First-principles data

At the BEEF-vdW level, Zr₂As (space group P6̄2m) (cell parameters taken from Ti₂As) (remark: doubtful: the average over energy may be far from the value at the Fermi level itself, and can even change the other way) shows a D(E) averaged from about 0.2 eV below to about 0.2 eV above EF of 0.677 states/eV per atom.

According to r2SCAN meta-GGA, AgCuAsO₄ (space group I4̄) (+3% [100]/[001] shear strain) (remark: without LO-TO splitting) has a maximum zone-center phonon frequency (no LO-TO splitting) of 791 cm^-1.

According to DFT (PBEsol), ZrRh2Au (space group P4/mmm) has a cell volume per atom of 15.6 Å^3/atom.

At the HSE06+D3(BJ) level, HfPtSe₃Te (space group P3m1) ((0001) in-plane biaxial strain of -0.75%) shows a computed energy gap of 0.00 eV.